Computed values

[PBEsol+D3(BJ)] SrAs2Se3S (P1), P1-ordered, unlike-pair fraction 59% (remark: doubtful: it includes the strain energy of another functional's geometry): E − E(P1 order, 54% unlike pairs) = 20.27 meV/atom